Relaxed structures from a DFT study of the reaction Ti* + 2 GaCl3(g) → [2 Ga in Ti's place, with 2 Cl adsorbed]* + TiCl4(g) at a top Ti atom (originally bonded to 5 O) on bare rutile TiO2(110)

They can include metastable forms and reference structures, such as a clean host or a free molecule. Learned potentials proposed many of the starting structures, and made any amorphous part.

A slab (Cl2Ga2H12O78Ti35), relaxed in r2SCAN+rVV10 with the first 54 atoms held:
129
Lattice="10.9719 0 0 3.3121 10.4601 0 0 0 30" pbc="T T F"
H 0.693 0.504 6
H 3.074 2.247 6
H 5.455 3.991 6
H 7.835 5.734 6
H 10.216 7.477 6
H 12.597 9.221 6
H 6.201 1.511 6.433
O 2.484 1.582 6.391
O 4.865 3.325 6.391
H 8.581 3.255 6.433
H 10.962 4.998 6.433
O 7.245 5.068 6.391
H 2.371 6.741 6.433
O 9.626 6.812 6.391
H 4.751 8.485 6.433
O 12.007 8.555 6.391
H 7.132 10.228 6.433
O 3.415 10.299 6.391
O 6.676 0.872 7.001
O 9.057 2.615 7.001
O 11.438 4.358 7.001
O 2.846 6.102 7.001
O 5.227 7.845 7.001
O 7.608 9.588 7.001
Ti 0 0 8.27
Ti 5.486 0 8.27
O 9.032 0.152 8.27
O 4.321 1.591 8.27
Ti 2.381 1.743 8.27
Ti 7.867 1.743 8.27
O 11.413 1.895 8.27
O 6.701 3.335 8.27
Ti 4.761 3.487 8.27
Ti 10.247 3.487 8.27
O 2.821 3.639 8.27
O 9.082 5.078 8.27
Ti 1.656 5.23 8.27
Ti 7.142 5.23 8.27
O 5.202 5.382 8.27
O 11.463 6.821 8.27
Ti 4.037 6.973 8.27
Ti 9.523 6.973 8.27
O 7.583 7.125 8.27
O 2.871 8.565 8.27
Ti 6.417 8.717 8.27
Ti 11.903 8.717 8.27
O 9.963 8.869 8.27
O 5.252 10.308 8.27
O 6.676 0.872 9.538
O 9.057 2.615 9.538
O 11.438 4.358 9.538
O 2.846 6.102 9.538
O 5.227 7.845 9.538
O 7.608 9.588 9.538
O 2.399 1.733 10.297
O 4.781 3.47 10.3
O 7.164 5.216 10.301
O 9.545 6.961 10.306
O 11.924 8.709 10.302
O 3.332 10.453 10.302
Ti 5.922 4.369 11.45
Ti 1.2 0.946 11.524
Ti 3.558 2.573 11.516
O 2.431 4.2 11.528
O 4.808 5.926 11.533
Ti 8.336 6.109 11.472
O 7.189 7.67 11.537
Ti 10.707 7.885 11.476
Ti 13.112 9.629 11.453
O 5.669 9.73 11.548
O 8.638 0.702 11.559
O 4.743 1.018 11.57
O 11.014 2.456 11.553
O 7.122 2.768 11.574
O 9.511 4.523 11.584
Ti 2.831 6.08 11.559
O 11.889 6.261 11.56
Ti 5.226 7.89 11.556
O 3.297 8.001 11.558
O 9.561 9.409 11.564
Ti 6.682 0.888 11.701
Ti 9.046 2.633 11.701
Ti 11.443 4.374 11.731
Ti 7.607 9.584 11.731
O 0.014 0.018 12.835
O 2.394 1.743 12.807
O 4.775 3.471 12.836
O 7.166 5.22 12.838
O 9.532 6.972 12.845
O 11.896 8.717 12.837
O 6.687 0.857 13.545
O 9.08 2.601 13.546
O 2.85 6.047 13.495
O 5.291 7.832 13.495
O 11.498 4.353 13.57
O 7.584 9.563 13.568
Ti 4.782 3.464 14.638
Ti 7.194 5.212 14.635
Ti 4.084 6.924 14.576
Ti 9.536 6.975 14.649
Ti 11.924 8.69 14.638
Ti 3.331 10.434 14.643
Ga 2.397 1.735 14.7
O 2.886 8.559 14.766
O 9.084 5.102 14.945
O 5.238 5.343 14.874
Ti 5.483 0.03 15.04
O 9.09 0.085 14.985
O 4.318 1.614 14.967
Ti 7.892 1.724 15.037
O 11.454 1.845 14.975
O 6.686 3.365 14.987
Ti 10.301 3.419 15.038
O 2.888 3.619 15.001
O 11.459 6.846 14.963
O 7.615 7.068 14.984
O 9.999 8.818 14.952
O 5.229 10.308 14.978
Ti 1.693 5.174 15.077
Ti 6.414 8.753 15.075
O 6.695 0.854 16.096
O 9.077 2.603 16.095
O 11.47 4.363 16.118
O 2.943 6.197 16.074
O 5.119 7.784 16.075
O 7.608 9.562 16.117
Ga 3.875 7.203 17.391
Cl 13.617 8.88 17.948
Cl 4.81 5.924 18.796

A slab (Cl2Ga2H12O78Ti35), relaxed in r2SCAN+rVV10 with the first 54 atoms held:
129
Lattice="10.9719 0 0 3.3121 10.4601 0 0 0 30" pbc="T T F"
H 0.693 0.504 6
H 3.074 2.247 6
H 5.455 3.991 6
H 7.835 5.734 6
H 10.216 7.477 6
H 12.597 9.221 6
H 6.201 1.511 6.433
O 2.484 1.582 6.391
O 4.865 3.325 6.391
H 8.581 3.255 6.433
H 10.962 4.998 6.433
O 7.245 5.068 6.391
H 2.371 6.741 6.433
O 9.626 6.812 6.391
H 4.751 8.485 6.433
O 12.007 8.555 6.391
H 7.132 10.228 6.433
O 3.415 10.299 6.391
O 6.676 0.872 7.001
O 9.057 2.615 7.001
O 11.438 4.358 7.001
O 2.846 6.102 7.001
O 5.227 7.845 7.001
O 7.608 9.588 7.001
Ti 0 0 8.27
Ti 5.486 0 8.27
O 9.032 0.152 8.27
O 4.321 1.591 8.27
Ti 2.381 1.743 8.27
Ti 7.867 1.743 8.27
O 11.413 1.895 8.27
O 6.701 3.335 8.27
Ti 4.761 3.487 8.27
Ti 10.247 3.487 8.27
O 2.821 3.639 8.27
O 9.082 5.078 8.27
Ti 1.656 5.23 8.27
Ti 7.142 5.23 8.27
O 5.202 5.382 8.27
O 11.463 6.821 8.27
Ti 4.037 6.973 8.27
Ti 9.523 6.973 8.27
O 7.583 7.125 8.27
O 2.871 8.565 8.27
Ti 6.417 8.717 8.27
Ti 11.903 8.717 8.27
O 9.963 8.869 8.27
O 5.252 10.308 8.27
O 6.676 0.872 9.538
O 9.057 2.615 9.538
O 11.438 4.358 9.538
O 2.846 6.102 9.538
O 5.227 7.845 9.538
O 7.608 9.588 9.538
O 2.413 1.731 10.307
O 4.783 3.465 10.313
O 7.153 5.206 10.298
O 9.548 6.963 10.295
O 11.928 8.706 10.299
O 3.345 10.452 10.3
Ti 8.287 6.153 11.442
Ti 13.104 9.652 11.437
O 8.648 0.699 11.54
Ti 1.217 0.953 11.507
O 11.014 2.446 11.52
O 2.429 4.196 11.511
Ti 5.903 4.365 11.466
O 4.808 5.926 11.546
O 7.185 7.668 11.54
Ti 10.69 7.906 11.462
O 9.569 9.408 11.543
O 4.75 1.02 11.579
Ti 3.527 2.65 11.562
O 7.124 2.77 11.588
Ti 11.408 4.4 11.559
O 9.513 4.517 11.56
Ti 2.845 6.123 11.65
O 11.878 6.253 11.556
O 3.289 7.994 11.557
O 5.672 9.735 11.572
Ti 6.667 0.904 11.686
Ti 9.055 2.636 11.699
Ti 5.205 7.875 11.685
Ti 7.586 9.631 11.682
O 2.372 1.771 12.827
O 7.173 5.24 12.817
O 9.531 6.976 12.83
O 11.919 8.717 12.836
O 3.333 10.444 12.842
O 4.753 3.486 12.877
O 6.722 0.829 13.527
O 9.109 2.583 13.535
O 11.494 4.309 13.491
O 2.856 6.068 13.517
O 5.215 7.818 13.541
O 7.616 9.551 13.535
Ti 7.177 5.245 14.602
Ti 9.506 6.973 14.621
Ti 11.923 8.715 14.622
Ti 3.361 10.414 14.635
Ga 2.385 1.724 14.709
Ti 4.913 3.373 14.722
O 6.763 3.351 14.848
Ti 12.509 5.248 14.763
O 4.315 1.587 14.877
O 9.09 5.114 14.921
O 5.269 5.329 14.879
O 11.464 6.843 14.921
O 7.629 7.082 14.943
Ti 5.497 -0.001 15.008
O 9.099 0.084 14.979
Ti 7.922 1.684 15.015
O 11.433 1.813 14.989
Ti 10.288 3.408 15.025
Ti 4.11 6.937 15.007
O 2.857 8.547 14.966
Ti 6.426 8.759 15.013
O 10.026 8.808 14.976
O 5.24 10.309 14.982
O 2.86 3.558 15.221
O 11.479 4.383 16.013
O 6.688 0.878 16.071
O 9.066 2.605 16.09
O 2.888 5.957 16.132
O 5.249 7.788 16.078
O 7.632 9.571 16.081
Ga 2.981 4.324 17.021
Cl 5.042 3.582 17.35
Cl 1.864 3.896 18.756

A slab (Cl2Ga2H12O78Ti35), relaxed in r2SCAN+rVV10 with the first 54 atoms held:
129
Lattice="10.9719 0 0 3.3121 10.4601 0 0 0 30" pbc="T T F"
H 0.693 0.504 6
H 3.074 2.247 6
H 5.455 3.991 6
H 7.835 5.734 6
H 10.216 7.477 6
H 12.597 9.221 6
H 6.201 1.511 6.433
O 2.484 1.582 6.391
O 4.865 3.325 6.391
H 8.581 3.255 6.433
H 10.962 4.998 6.433
O 7.245 5.068 6.391
H 2.371 6.741 6.433
O 9.626 6.812 6.391
H 4.751 8.485 6.433
O 12.007 8.555 6.391
H 7.132 10.228 6.433
O 3.415 10.299 6.391
O 6.676 0.872 7.001
O 9.057 2.615 7.001
O 11.438 4.358 7.001
O 2.846 6.102 7.001
O 5.227 7.845 7.001
O 7.608 9.588 7.001
Ti 0 0 8.27
Ti 5.486 0 8.27
O 9.032 0.152 8.27
O 4.321 1.591 8.27
Ti 2.381 1.743 8.27
Ti 7.867 1.743 8.27
O 11.413 1.895 8.27
O 6.701 3.335 8.27
Ti 4.761 3.487 8.27
Ti 10.247 3.487 8.27
O 2.821 3.639 8.27
O 9.082 5.078 8.27
Ti 1.656 5.23 8.27
Ti 7.142 5.23 8.27
O 5.202 5.382 8.27
O 11.463 6.821 8.27
Ti 4.037 6.973 8.27
Ti 9.523 6.973 8.27
O 7.583 7.125 8.27
O 2.871 8.565 8.27
Ti 6.417 8.717 8.27
Ti 11.903 8.717 8.27
O 9.963 8.869 8.27
O 5.252 10.308 8.27
O 6.676 0.872 9.538
O 9.057 2.615 9.538
O 11.438 4.358 9.538
O 2.846 6.102 9.538
O 5.227 7.845 9.538
O 7.608 9.588 9.538
O 2.408 1.706 10.306
O 4.777 3.459 10.301
O 7.164 5.21 10.298
O 9.546 6.953 10.296
O 11.945 8.703 10.298
O 3.347 10.441 10.312
Ti 5.986 4.27 11.438
Ti 10.797 7.778 11.442
O 8.647 0.692 11.543
O 11.017 2.442 11.506
Ti 3.597 2.501 11.506
O 2.432 4.184 11.516
O 4.811 5.913 11.541
Ti 8.4 6.018 11.462
O 7.202 7.663 11.543
O 9.585 9.412 11.543
Ti 13.195 9.55 11.467
Ti 1.291 0.797 11.562
O 4.758 1.014 11.573
O 7.132 2.766 11.555
Ti 11.516 4.277 11.561
O 9.51 4.513 11.557
O 11.883 6.242 11.558
O 3.299 7.992 11.586
O 5.685 9.723 11.581
Ti 6.724 0.817 11.682
Ti 9.107 2.547 11.651
Ti 2.899 6.053 11.698
Ti 5.286 7.776 11.684
Ti 7.673 9.514 11.68
O 2.381 1.759 12.823
O 4.786 3.467 12.842
O 7.152 5.221 12.836
O 9.534 6.971 12.831
O 11.901 8.699 12.818
O 0.022 0.008 12.874
O 6.73 0.867 13.54
O 9.107 2.589 13.514
O 11.486 4.286 13.49
O 2.881 6.033 13.534
O 5.277 7.777 13.528
O 7.666 9.556 13.536
Ti 4.807 3.428 14.635
Ti 7.151 5.216 14.622
Ti 9.544 6.994 14.621
Ti 11.898 8.69 14.602
Ga 2.414 1.736 14.705
Ti 3.39 10.286 14.72
Ti 10.279 3.611 14.767
O 2.855 8.513 14.846
O 9.082 0.074 14.883
O 9.076 5.085 14.917
O 11.443 6.826 14.916
O 10.01 8.813 14.95
O 5.276 10.312 14.87
Ti 5.461 0.005 15.012
O 4.341 1.603 14.975
Ti 7.895 1.664 15.004
O 6.741 3.345 14.96
O 2.911 3.594 14.992
Ti 1.738 5.17 15.024
O 5.262 5.298 14.984
Ti 4.095 6.906 15.014
O 7.639 7.049 14.981
Ti 6.432 8.71 15.007
O 11.497 1.834 15.22
O 11.417 4.327 16.012
O 6.74 0.837 16.077
O 9.201 2.533 16.129
O 2.868 6.093 16.089
O 5.232 7.839 16.071
O 7.632 9.564 16.081
Ga 10.731 1.953 17.02
Cl 14.13 10.223 17.348
Cl 11.469 2.889 18.758

A slab (Cl2Ga2H12O78Ti35), relaxed in r2SCAN+rVV10 with the first 54 atoms held:
129
Lattice="10.9719 0 0 3.3121 10.4601 0 0 0 30" pbc="T T F"
H 0.693 0.504 6
H 3.074 2.247 6
H 5.455 3.991 6
H 7.835 5.734 6
H 10.216 7.477 6
H 12.597 9.221 6
H 6.201 1.511 6.433
O 2.484 1.582 6.391
O 4.865 3.325 6.391
H 8.581 3.255 6.433
H 10.962 4.998 6.433
O 7.245 5.068 6.391
H 2.371 6.741 6.433
O 9.626 6.812 6.391
H 4.751 8.485 6.433
O 12.007 8.555 6.391
H 7.132 10.228 6.433
O 3.415 10.299 6.391
O 6.676 0.872 7.001
O 9.057 2.615 7.001
O 11.438 4.358 7.001
O 2.846 6.102 7.001
O 5.227 7.845 7.001
O 7.608 9.588 7.001
Ti 0 0 8.27
Ti 5.486 0 8.27
O 9.032 0.152 8.27
O 4.321 1.591 8.27
Ti 2.381 1.743 8.27
Ti 7.867 1.743 8.27
O 11.413 1.895 8.27
O 6.701 3.335 8.27
Ti 4.761 3.487 8.27
Ti 10.247 3.487 8.27
O 2.821 3.639 8.27
O 9.082 5.078 8.27
Ti 1.656 5.23 8.27
Ti 7.142 5.23 8.27
O 5.202 5.382 8.27
O 11.463 6.821 8.27
Ti 4.037 6.973 8.27
Ti 9.523 6.973 8.27
O 7.583 7.125 8.27
O 2.871 8.565 8.27
Ti 6.417 8.717 8.27
Ti 11.903 8.717 8.27
O 9.963 8.869 8.27
O 5.252 10.308 8.27
O 6.676 0.872 9.538
O 9.057 2.615 9.538
O 11.438 4.358 9.538
O 2.846 6.102 9.538
O 5.227 7.845 9.538
O 7.608 9.588 9.538
O 2.406 1.726 10.295
O 4.783 3.468 10.299
O 7.168 5.213 10.3
O 9.545 6.959 10.304
O 11.926 8.706 10.301
O 3.334 10.45 10.301
Ti 6.007 4.261 11.447
Ti 1.273 0.851 11.521
Ti 3.611 2.51 11.514
O 2.432 4.195 11.524
O 4.807 5.93 11.528
Ti 8.403 6.021 11.472
O 7.189 7.668 11.534
Ti 10.776 7.795 11.473
Ti 13.183 9.536 11.456
O 5.669 9.725 11.548
O 8.641 0.697 11.557
O 4.751 1.011 11.57
O 11.022 2.451 11.552
O 7.128 2.762 11.569
O 9.516 4.514 11.582
Ti 2.894 6.025 11.557
O 11.888 6.256 11.558
Ti 5.3 7.804 11.556
O 3.295 7.998 11.559
O 9.561 9.405 11.565
Ti 6.731 0.805 11.698
Ti 9.111 2.549 11.698
Ti 11.486 4.315 11.729
Ti 7.648 9.541 11.727
O 0.015 0.019 12.833
O 2.399 1.739 12.805
O 4.778 3.471 12.832
O 7.166 5.22 12.833
O 9.53 6.969 12.842
O 11.894 8.716 12.835
O 6.697 0.844 13.544
O 9.092 2.587 13.543
O 2.856 6.038 13.493
O 5.298 7.822 13.494
O 11.509 4.342 13.568
O 7.591 9.55 13.567
Ti 4.788 3.45 14.634
Ti 7.196 5.207 14.631
Ti 4.093 6.909 14.577
Ti 9.535 6.972 14.647
Ti 11.93 8.682 14.637
Ti 3.335 10.426 14.641
Ga 2.397 1.735 14.696
O 2.888 8.553 14.748
O 9.087 5.098 14.937
O 5.244 5.337 14.877
Ti 5.489 0.02 15.037
O 9.092 0.08 14.983
O 4.321 1.609 14.958
Ti 7.898 1.713 15.033
O 11.457 1.841 14.977
O 6.691 3.359 14.976
Ti 10.303 3.411 15.036
O 2.893 3.616 15.002
O 11.461 6.841 14.956
O 7.615 7.062 14.986
O 10.001 8.813 14.955
O 5.233 10.306 14.972
Ti 1.695 5.168 15.074
Ti 6.416 8.75 15.071
O 6.696 0.851 16.093
O 9.078 2.601 16.093
O 11.471 4.362 16.116
O 2.942 6.201 16.073
O 5.113 7.788 16.074
O 7.609 9.56 16.115
Ga 3.844 7.245 17.381
Cl 13.566 8.935 17.87
Cl 4.734 6.038 18.874

A slab (Cl2Ga2H12O78Ti35), relaxed in r2SCAN+rVV10 with the first 54 atoms held:
129
Lattice="10.9719 0 0 3.3121 10.4601 0 0 0 30" pbc="T T F"
H 0.693 0.504 6
H 3.074 2.247 6
H 5.455 3.991 6
H 7.835 5.734 6
H 10.216 7.477 6
H 12.597 9.221 6
H 6.201 1.511 6.433
O 2.484 1.582 6.391
O 4.865 3.325 6.391
H 8.581 3.255 6.433
H 10.962 4.998 6.433
O 7.245 5.068 6.391
H 2.371 6.741 6.433
O 9.626 6.812 6.391
H 4.751 8.485 6.433
O 12.007 8.555 6.391
H 7.132 10.228 6.433
O 3.415 10.299 6.391
O 6.676 0.872 7.001
O 9.057 2.615 7.001
O 11.438 4.358 7.001
O 2.846 6.102 7.001
O 5.227 7.845 7.001
O 7.608 9.588 7.001
Ti 0 0 8.27
Ti 5.486 0 8.27
O 9.032 0.152 8.27
O 4.321 1.591 8.27
Ti 2.381 1.743 8.27
Ti 7.867 1.743 8.27
O 11.413 1.895 8.27
O 6.701 3.335 8.27
Ti 4.761 3.487 8.27
Ti 10.247 3.487 8.27
O 2.821 3.639 8.27
O 9.082 5.078 8.27
Ti 1.656 5.23 8.27
Ti 7.142 5.23 8.27
O 5.202 5.382 8.27
O 11.463 6.821 8.27
Ti 4.037 6.973 8.27
Ti 9.523 6.973 8.27
O 7.583 7.125 8.27
O 2.871 8.565 8.27
Ti 6.417 8.717 8.27
Ti 11.903 8.717 8.27
O 9.963 8.869 8.27
O 5.252 10.308 8.27
O 6.676 0.872 9.538
O 9.057 2.615 9.538
O 11.438 4.358 9.538
O 2.846 6.102 9.538
O 5.227 7.845 9.538
O 7.608 9.588 9.538
O 2.41 1.723 10.317
O 4.768 3.455 10.299
O 7.169 5.216 10.293
O 9.547 6.96 10.303
O 11.932 8.703 10.301
O 3.349 10.441 10.307
Ti 5.931 4.338 11.418
Ti 13.153 9.586 11.437
O 8.649 0.698 11.525
O 11.016 2.441 11.508
O 2.431 4.188 11.545
O 4.804 5.916 11.535
Ti 8.346 6.087 11.465
O 7.197 7.665 11.544
Ti 10.722 7.866 11.464
O 9.584 9.41 11.548
Ti 1.254 0.895 11.55
O 4.752 1.022 11.589
Ti 3.541 2.579 11.552
Ti 9.074 2.575 11.565
O 7.138 2.772 11.557
Ti 11.449 4.358 11.644
O 9.501 4.515 11.558
O 11.88 6.25 11.563
O 3.295 8 11.581
O 5.672 9.728 11.586
Ti 6.686 0.874 11.703
Ti 2.849 6.091 11.686
Ti 5.251 7.823 11.688
Ti 7.616 9.579 11.692
O 4.798 3.49 12.818
O 7.147 5.236 12.831
O 9.536 6.976 12.839
O 11.924 8.699 12.847
O 10.963 0.026 12.856
O 2.368 1.744 12.855
O 6.748 0.847 13.536
O 9.116 2.573 13.493
O 11.458 4.312 13.518
O 2.847 6.07 13.543
O 5.252 7.777 13.535
O 7.653 9.544 13.533
Ti 4.806 3.436 14.613
Ti 7.118 5.246 14.618
Ti 9.54 7 14.633
Ti 11.93 8.662 14.634
Ti 3.336 10.399 14.647
Ga 2.466 1.678 14.802
Ti 10.121 3.54 14.76
O 4.401 1.606 14.864
O 6.724 3.366 14.927
O 2.907 3.609 14.904
O 9.081 5.106 14.92
O 5.238 10.275 14.877
Ti 5.497 0.003 15.018
O 9.084 0.068 14.983
Ti 7.896 1.693 15.029
Ti 1.758 5.161 15.001
O 5.253 5.321 14.968
O 11.445 6.807 14.962
Ti 4.087 6.953 15.02
O 7.646 7.064 14.985
O 2.882 8.575 14.96
Ti 6.426 8.737 15.016
O 10.033 8.813 14.964
O 11.437 1.789 15.23
O 9.116 2.636 16.016
O 6.71 0.857 16.093
O 11.473 4.209 16.126
O 2.863 6.062 16.08
O 5.251 7.82 16.084
O 7.626 9.591 16.079
Ga 11.536 2.585 17.028
Cl 2.618 1.811 17.344
Cl 10.435 2.187 18.781
